Crystal & Space group & System & Method & Remark & Result & lab value \\
\hline
Sc₆Hf₂N₇ & P1̄, no. 2 & - & DFT (r2SCAN) & - & net magnetization 0.00 Bohr magnetons per atom & - \\
Ca18HfOsMo4O36 & P-3 & (10-11) surface & DFT (r2SCAN) & - & γ_surf 1.01 J/m^2 & - \\
LaDyO₃ & Pnma, no. 62 & - & DFT (r2SCAN) & - & volume 15.3 Å³/atom & - \\
Ta3WNi2 & Fmm2 & (110) surface, no spin & DFT (r2SCAN) & - & work function φ 4.38 eV & - \\
La₁₇GdCu₆O₃₆ & C2/m, no. 12 & - & hybrid DFT (HSE06) & - & E_form -2.78 eV/atom & - \\
Li₆LaSb₃ & R3̄m, no. 166 & - & DFT (r2SCAN) & - & bulk modulus B 40 GPa & - \\
U₂Co₃Be & P6₃/mmc, no. 194 & (101̄0) facet, without spin polarization & DFT-PBEsol & - & work function φ 3.84 eV & - \\
L12 Cu3Ag & Pm-3m & - & DFT (r2SCAN) & - & shear modulus of elasticity 44 GPa; modulus of elasticity 119 GPa & - \\
Ca₇Mn₁₆BeAs₁₆ & Pm, no. 6 & - & DFT (r2SCAN) & - & highest magnetic moment on any atom 4.24 μB; Js 0.00 T; E(lowest non-FM order) − E(FM) -321 meV per magnetic atom & - \\
CdAlSbS & R3m & - & r2SCAN+rVV10 & - & calculated density 4.51 g cm⁻³; energy relative to competing phases 36 meV per atom; cohesive energy per atom 3.29 eV/atom & - \\
K₂PdSi₅S₁₂ & P4/nbm, no. 125 & P_{S} defect & r2SCAN, against HSE06's band edges & - & acceptor ionization energy ΔEA from the valence band edge 0.68 eV; depth of the defect's deepest level from the nearer band edge 0.68 eV; classical energy barrier to non-radiative capture at the defect 2.40 eV & - \\
NiAlCrO4 & Imma & - & r2SCAN+U & - & highest magnetic moment on any atom 2.43 μB; Js 0.00 T; E(lowest non-FM order) − E(FM) -16 meV per magnetic atom & - \\
IrTa₇Nb₇ReO₄₀ & P1, no. 1 & (100) facet & DFT (r2SCAN) & may be polar & γ_surf 0.81 J/m^2 & - \\
Hf5Hg3N3 & P3m1 & (0001) surface & DFT (r2SCAN) & on the first side of (0001), next to Hg & H₂ dissociation barrier starting from the gas-phase molecule at the r2SCAN level 0.94 eV; r2SCAN final-state (FS) energy of H₂ split into neighbouring adsorbates 0.44 eV; r2SCAN TS energy for H₂ dissociation relative to the gas-phase molecule and clean surface 0.94 eV & - \\
NaTi₅O₃ & P3̄m1, no. 164 & - & DFT (r2SCAN) & - & volume 12.8 Å³/atom & - \\
Mg₃Pt₈Te₁₁ & P3̄, no. 147 & - & DFT (r2SCAN) & - & E_form -0.53 eV/atom & - \\
MgZn₃Pt₂O₈ & Cmm2, no. 35 & (110) facet & DFT (r2SCAN) & - & γ_surf 1.58 J/m^2 & - \\
MgAlSbTe & Pca2₁, no. 29 & Zn_{Al} defect & r2SCAN+rVV10, against HSE06's band edges & - & EA − EV for Zn 0.48 eV; depth of the defect's deepest level from the nearer band edge 0.48 eV & - \\
KBa₇V₄O₁₆TeI & Cm, no. 8 & (010) facet & DFT (r2SCAN) & - & γ_surf 0.47 J/m^2 & - \\
B8 MgTe & - & - & a learned potential, on slabs that it relaxed and DFT didn't & - & average surface energy of the equilibrium crystal shape from slabs relaxed with a machine-learned potential rather than DFT 0.55 J/m^2; percentage area of the dominant form in the equilibrium habit, from slabs optimised with a machine-learned interatomic potential and not DFT 37 %; Wulff shape flatness (MLIP-relaxed slabs, no DFT relaxation) 1.1; Wulff shape elongation (MLIP-relaxed slabs, no DFT relaxation) 1; equilibrium morphology sphericity (slabs optimised by ML potential, not by DFT) 0.96 & - \\
YIrO3 & Pnma & - & hybrid DFT (HSE06) & - & calculated direct band gap 2.80 eV; calculated E_gap with SO coupling 2.66 eV; calculated density 9.55 g cm⁻³; energy relative to competing phases 51 meV per atom & - \\
CdBeSiS₄ & I4̄, no. 82 & (110) facet & r2SCAN+rVV10 & - & γ_surf 0.78 J/m^2 & - \\
TiAl₃ & R3̄m, no. 166 & - & DFT (r2SCAN) & - & shear modulus of elasticity 69 GPa; modulus of elasticity 170 GPa & TiAl3 (tI8, I4/mmm): shear modulus = 93 GPa (polycrystal, average of single-crystal constants); TiAl3 (I4/mmm): Young's modulus = 220 GPa (nanoindentation) \\
SbAs & P2₁3, no. 198 & - & r2SCAN+rVV10 & - & E_form 0.04 eV/atom & - \\
MoO(PO₄) & Cc, no. 9 & - & r2SCAN+U & - & calculated density 3.96 g cm⁻³; energy relative to competing phases 6 meV per atom & MoO(PO4) (P4/n): density = 4.06 g/cm³ (single crystal, directly measured density) \\
CuInSeS & I2₁2₁2₁, no. 24 & - & the study of doping limits (r2SCAN, against HSE06's band edges) & - & n-type pinning energy below the CBM -0.23 eV; E_pin(p-type) − E_VBM -0.15 eV; doping limit (lesser of n-type and p-type) -0.23 eV & - \\
Gd₃Al₄Si₂O₄N₇ & P4bm, no. 100 & - & hybrid DFT (HSE06) & - & calculated energy band gap 3.94 eV & - \\
CsHf₁₂In₃Bi₃ & P3̄m1, no. 164 & - & r2SCAN+rVV10 & - & net magnetization 0.00 Bohr magnetons per atom & - \\
Cu₂B₄O₇ & I4₁cd, no. 110 & - & r2SCAN+U & - & E_form -2.12 eV/atom & - \\
2H-SiC & - & Hᵢ defect & the study of a defect in DD-RSH-CAM (with r2SCAN+rVV10's lattice and size correction) & - & donor ionisation energy EC − ED calculated with DD-RSH-CAM 1.55 eV; DD-RSH-CAM acceptor ionisation energy of the defect, measured from the valence band edge 1.88 eV; deepest defect level from the nearest band edge (DD-RSH-CAM) 1.55 eV; E_f(H_i⁺) at the VBM (DD-RSH-CAM, relative to H₂ gas) 1.31 eV & - \\
Hf2Zr6N & P-3m1 & (10-18) surface & DFT (r2SCAN) & - & γ_surf 1.93 J/m^2 & - \\
Hf₅Ge₃ & P6₃/mcm, no. 193 & Heᵢ defect & DFT (r2SCAN) & in a cell of 16 atoms & interstitial helium binding energy -2.35 eV; lattice volume expansion due to a single helium interstitial 4.6 Å^3 & - \\